First-principles data

calcite-type AlBO3, substitutional tin on the aluminum site (Sn(Al)), 1 out of 8 by DFT (r2SCAN) -> net spin magnetic moment per cell 1 μB
B27 TiSi, (100) surface, 16.1 Å thick film by DFT (PBEsol) -> surface energy 2.62 J/m^2
Heusler LuCu2In, (110) surface, 9.1 Å thick film by DFT (PBEsol) -> surface energy 1.44 J/m^2
GeSb2Se2Te2 (space group R3m, rhombohedral) by rev-vdW-DF2 -> volume 28.5 Å^3/atom